[PBEsol+SOC] Co-Ni compound Co4Ni [C2/m, no. 12]: electronic density of states near the Fermi level (within about 0.2 eV) = 1.109 states/eV per atom, maximum atom-resolved spin moment = 1.605 μB, maximum absolute site-resolved orbital moment m_orb = 0.069 μB
[rVV10] MgHg2Te3 [P3m1], Bi substituting for Te (site 3 of 6), 1 in 18 (remark: doubtful): net magnetic moment of the simulation cell (spin only) = 0.194 μB, maximum atom-resolved spin moment = 0.026 μB